Q: What does PET-MAD, harmonic, on a structure that the potential relaxed and DFT didn't give for Na₂CuTaSe₄ (sodium copper tantalum selenide) in P4̄2m, no. 111?
A: The lowest zone-center optical phonon frequency (MLIP, imaginary shown as negative) is 10 cm-1, the MLIP highest zone-center phonon frequency without the non-analytical correction is 280 cm-1, the minimum phonon frequency over cell-doubling q-points with a machine-learned interatomic potential (negative values denote imaginary frequencies) is -3 cm-1 and the MLIP maximum phonon frequency is 286 cm-1.

Task: estimate the r2SCAN meta-GGA result for Sr2Ge in Fm-3m.
Answer: volumetric mass density 3.68 g/cm³, energy relative to competing phases 7 meV/atom and atomisation energy per atom 3.13 eV per atom

Q: What does r2SCAN meta-GGA give for Mn3Fe8AlS16 in P-4m2?
A: The site magnetic moment (max.) is 3.74 μB, the spontaneous magnetization is 0.55 T, the spin polarization ratio at the Fermi energy (absolute value) is 98 % and the energy by which FM order is favored over the best competing order is -236 meV per magnetic atom.

Task: estimate the GGA-PBE result for Li2Mn3V2Cl12 in C2/m.
Answer: ΔH_f -1.26 eV per atom

Task: estimate the r2SCAN+U result for LiNi₂VO₄ (lithium nickel vanadium oxide) in P1̄, no. 2.
Answer: magnetic moment per atom 0.00 μ_B/atom

Q: What does r2SCAN+rVV10 give for Cu₂ThN₂ (copper thorium nitride) in I4₁/amd, no. 141 (no spin)?
A: The modulus of rigidity is 52 GPa and the elastic modulus (E) is 142 GPa.

Q: What does GGA-PBE give for W₂OsB (tungsten osmium boride) in Pnma, no. 62?
A: The mean atomic volume is 13.1 Å3/atom.

Task: estimate the GGA-PBE result for Cr3O2F4 in P42/mnm.
Answer: magnetic moment per atom 0.42 μ_B/atom

Q: What does r2SCAN+rVV10 give for ScIrTe (scandium iridium telluride) in F4̄3m, no. 216?
A: The ΔH_f is -1.01 eV per atom.

Q: What does r2SCAN+rVV10 give for Ba₂OCl₂ in Ibam, no. 72?
A: The volumetric mass density is 4.23 g/cm³, the energy relative to competing phases is 0 meV/atom and the atomisation energy per atom is 4.98 eV per atom.

Task: estimate the r2SCAN meta-GGA result for Sr₂ReTcO₆ (strontium rhenium technetium oxide) in P2₁/c, no. 14.
Answer: volumetric mass density 7.42 g/cm³, energy relative to competing phases 25 meV/atom and atomisation energy per atom 5.82 eV per atom

Task: estimate the r2SCAN+U result for Rb₃Mn₂Pd₂F₁₂ (rubidium manganese palladium fluoride) in Pmm2, no. 25.
Answer: ΔH_f -2.50 eV per atom

Q: What does r2SCAN meta-GGA give for BaHg₂Sb₂ (barium mercury antimonide) in P3̄m1, no. 164?
A: The modulus of rigidity is 13 GPa and the elastic modulus (E) is 36 GPa.

Task: estimate the HSE06 hybrid DFT result for CsLuTe2 in P63/mmc.
Answer: computed lowest direct bandgap 2.27 eV

Task: estimate the GGA-PBE result for β-tellurium trioxide.
Answer: volumetric mass density 5.98 g/cm³, energy relative to competing phases 25 meV/atom and atomisation energy per atom 3.70 eV per atom
Experimentally, it has a density of 5.07 g/cm³.

Q: What does GGA-PBE give for CuAgB₂S₄ in I4̄, no. 82?
A: The mean atomic volume is 15.4 Å3/atom.

Task: estimate the r2SCAN+rVV10 result for Pb₂GeSiO₆ in R3, no. 146.
Answer: mean atomic volume 14.6 Å3/atom

Q: What does r2SCAN meta-GGA give for KSi in I-43m?
A: The volumetric mass density is 1.01 g/cm³, the energy relative to competing phases is 167 meV/atom and the atomisation energy per atom is 2.73 eV per atom.

Task: estimate the r2SCAN meta-GGA result for Mg₂Li₂GeO₅ in P2₁, no. 4.
Answer: mean atomic volume 11.1 Å3/atom

Task: estimate the r2SCAN meta-GGA result for CsSrRh₄As₄ (cesium strontium rhodium arsenide) in P4/mmm, no. 123.
Answer: volumetric mass density 7.04 g/cm³, energy relative to competing phases 10 meV/atom, atomisation energy per atom 4.37 eV per atom and total density of states (TDOS) at E_F 0.58 per eV per atom

Task: estimate the r2SCAN meta-GGA result for NH₄NiBr₃ in I4/mcm, no. 140.
Answer: mean atomic volume 15.0 Å3/atom

Q: What does r2SCAN+U give for Sr₃Ni₂O₁₂P₂ in C2/m, no. 12?
A: The site magnetic moment (max.) is 0.86 μB, the spontaneous magnetization is 0.04 T, the spin polarization ratio at the Fermi energy (absolute value) is 78 % and the energy by which FM order is favored over the best competing order is 33 meV per magnetic atom.

Task: estimate the r2SCAN meta-GGA result for ferric phosphate in I4̄, no. 82.
Answer: magnetic moment per atom 0.00 μ_B/atom

Q: What does r2SCAN meta-GGA give for CsCu₃Te₂ (cesium copper telluride) in P3̄m1, no. 164?
A: The mean atomic volume is 34.2 Å3/atom.